We ran r²SCAN on ZnO [No. 156] (at 300 kelvin) and found that its lattice contribution to the thermal conductivity along a within one grain of size 100 nm is 20 W/(m K), its κL along b in a single 100 nm grain is 20 W/(m K) and its lattice thermal conductivity along the c axis within a single 100 nm grain is 17 W/(m K).
When MgPt5As [P4/mmm] is calculated with r²SCAN, the high-energy cut-off of the phonon spectrum is 35 meV.
When CuAu-ordered CuAlSe₂ is calculated with r²SCAN+rVV10 and r²SCAN, the elastic constant C11 is 118 GPa, the elastic constant C12 is 15.7 GPa, the elastic constant C13 is 14.8 GPa, the elastic constant C33 is 25.4 GPa, the elastic constant C44 is 13.5 GPa and the elastic constant C66 is 10.9 GPa.
When Hf2Pd2GaSb [I-42d] (at 300 K) is calculated with r²SCAN, the lattice contribution to the thermal conductivity along a within one grain of size 100 nm is 5.3 W/(m K), the κL along b in a single 100 nm grain is 5.3 W/(m K) and the lattice thermal conductivity along the c axis within a single 100 nm grain is 4.7 W/(m K).
When Rb₃Al₂(PO₄)₃ [No. 36] is calculated with r²SCAN, the E_f is -2.72 eV/atom.
When InGeSe₃ [No. 162] is calculated with HSE06 with spin–orbit coupling, the intrinsic electron or hole concentration at 900 K is 8.7e+15 cm^-3.
We ran r²SCAN on Sr2Zn3F10 [C2/m] (remark: has imaginary modes) and found that its lowest phonon frequency ω_min (imaginary shown as negative) is -110 cm⁻¹, its maximum phonon frequency is 536 cm⁻¹ and its highest zone-center longitudinal optical phonon frequency is 536 cm⁻¹.
We ran r²SCAN on Ba₂NbWN₅ [No. 36] (at 300 kelvin) and found that its lattice thermal conductivity κL in the a direction is 6.6 W/(m K), its lattice thermal conductivity along the b axis is 1.7 W/(m K) and its lattice thermal conductivity along the c axis is 2.3 W/(m K).
We ran r²SCAN+rVV10 on BaYAgTe₃ [No. 63] and found that its one-dimensional rms displacement of Ag atoms at 298 K is 0.138 Å, its one-dimensional rms displacement of Ba atoms at 298 K is 0.122 Å, its one-dimensional rms displacement of Y atoms at 298 K is 0.105 Å and its one-dimensional rms displacement of Te atoms at 298 K is 0.106 Å.
When Ca₂MnRhO₆ [No. 11] is calculated with r²SCAN+U, the RMS atomic displacement (Ca, a axis, 298 K) is 0.079 Å, the rms displacement of Ca along the b axis at 298 K is 0.079 Å, the r.m.s. amplitude of thermal vibration of Ca along the c-axis at T = 298 K is 0.077 Å, the RMS atomic displacement (Mn, a axis, 298 K) is 0.057 Å, the rms displacement of Mn along the b axis at 298 K is 0.056 Å and the r.m.s. amplitude of thermal vibration of Mn along the c-axis at T = 298 K is 0.056 Å.
When Al₄VO₇ [No. 63] is calculated with HSE06, the ion-clamped dielectric constant is 2.89, the refractive index is 1.70, the optical birefringence is 0.035, the reflectance R (hν < Eg) is 0.067 and the clamped-ion polarisability is 12.7 Å³ per formula unit.
When electron transport in CaCu₂F₈ [No. 97] is calculated with HSE06 with spin–orbit coupling, the 600 K Seebeck coefficient when doped to 1e+18 carriers per cubic centimeter is -800 uV/K, the 600 K Seebeck coefficient when doped to 1e+19 carriers per cubic centimeter is -602 uV/K, the 600 K Seebeck coefficient when doped to 1e+20 carriers per cubic centimeter is -404 uV/K and the 600 K Seebeck coefficient when doped to 1e+21 carriers per cubic centimeter is -209 uV/K.